DFT results

Q: What does OFR2 give for ZrTi2O (space group #65)?
A: The average DOS within approximately ±0.2 eV of the Fermi level is 0.609 states/eV per atom and the avg. Fermi velocity vF is 2.959 10⁵ m/s.

Q: What does GGA-PBEsol give for W2Nb (space group #65) (on the lattice of W2Re)?
A: The average DOS within approximately ±0.2 eV of the Fermi level is 0.427 states/eV per atom.

Task: estimate the r²SCAN result for ZrTi2TaN4 (space group #10).
Answer: average DOS within approximately ±0.2 eV of the Fermi level 0.413 states/eV per atom

Task: estimate the r²SCAN result for CuPtAg4 (space group #12).
Answer: average DOS within approximately ±0.2 eV of the Fermi level 0.294 states/eV per atom

Task: estimate the r²SCAN+D3(BJ)-ATM result for Zr3TaC2N2 (space group #166) (+1.5% biaxial strain in the (0001) plane).
Answer: average DOS within approximately ±0.2 eV of the Fermi level 0.296 states/eV per atom, total energy per atom referenced to zero strain 8.694 meV/atom and mean in-plane normal stress in the tension-positive convention 7.689 GPa

Task: estimate the MS-PBEl result for Cu2AgAu (space group #10).
Answer: average DOS within approximately ±0.2 eV of the Fermi level 0.301 states/eV per atom and avg. Fermi velocity vF 10.29 10⁵ m/s

Task: estimate the HSE03 result for BaSnZnSb2 (space group #36).
Answer: average DOS within approximately ±0.2 eV of the Fermi level 0.087 states/eV per atom

Q: What does HSE give for SrRuZn (space group #187)?
A: The average DOS within approximately ±0.2 eV of the Fermi level is 0.544 states/eV per atom, the avg. Fermi velocity vF is 5.096 10⁵ m/s, the isotropic shear modulus μ (Hill approximation) is 26.73 GPa, the polycrystalline Young's modulus (Hill) is 69.67 GPa, the C11 is 119.1 GPa and the C12 is 68.20 GPa.

Task: estimate the WC result for PtB (space group #62) (on the lattice of NiB).
Answer: average DOS within approximately ±0.2 eV of the Fermi level 0.241 states/eV per atom

Task: estimate the BEEF-vdW result for SnWS4 (space group #10).
Answer: average DOS within approximately ±0.2 eV of the Fermi level 0.260 states/eV per atom

Q: What does SCAN give for SrAgO2 (space group #65)?
A: The average DOS within approximately ±0.2 eV of the Fermi level is 0.175 states/eV per atom.

Task: estimate the AM05 result for Sc2FeCuCo4C2 (space group #139) (at 2 GPa).
Answer: average DOS within approximately ±0.2 eV of the Fermi level 0.583 states/eV per atom